DFT results

TaPI (#187) (ordering with P-6m2 symmetry, 35% of pairs unlike) was studied in PBE+D3(BJ), where its electronic density of states near the Fermi level (within about 0.4 eV) equals 0.582 states/eV per atom and its energy relative to the P-6m2 ordering with 30% unlike pairs equals -73.66 meV/atom.

Within r²SCAN+D4, CuZnO2 (#156) (shear strain of +1.12% between the [1-100] and [0001] directions) is found to have an electronic density of states near the Fermi level (within about 0.4 eV) of 0.684 states/eV per atom.

Within GFN1-xTB (tight binding), W2MoReS8 (#187) (remark: doubtful: it relaxed to a cell whose proportions differ from the given one's by over 8%) is found to have an electronic density of states near the Fermi level (within about 0.4 eV) of 0.211 states/eV per atom.

Within AM05, MnFeP2 (#26) is found to have an electronic density of states near the Fermi level (within about 0.4 eV) of 0.746 states/eV per atom, a spin polarisation in the vicinity of the Fermi level of -21.83 % and a largest local magnetic moment (spin contribution) of 0.580 Bohr magnetons.

PbGe5 (#12) (+1.5% [100] uniaxial strain) was studied in GGA-PBE, where its electronic density of states near the Fermi level (within about 0.4 eV) equals 0.220 states/eV per atom and its uniaxial stress (+ tensile, − compressive) equals 1.072 GPa.

ordered Nb0.75Ta0.25O2 (#21) was studied in r²SCAN (remark: doubtful), where its electronic density of states near the Fermi level (within about 0.4 eV) equals 0.186 states/eV per atom.

Cu3In5Sn3Sb (#38) was studied in GGA-PBEsol, where its electronic density of states near the Fermi level (within about 0.4 eV) equals 0.407 states/eV per atom.

lanthanum diantimonide (#64) (lattice parameters set to LaBi2 values) was studied in PBE+D3(BJ) (remark: doubtful), where its electronic density of states near the Fermi level (within about 0.4 eV) equals 0.451 states/eV per atom.